Computed values

PBEsol+D3(BJ) gives tetragonal CaC₄O₄ in I4₁/amd (+1.6% uniaxial strain parallel to [100]) a calculated bandgap of 3.94 eV. r²SCAN predicts that orthorhombic Ga₁₀N₈AsP in C222 has an average DOS within approximately ±0.4 eV of the Fermi level of 0.050 states/eV per atom.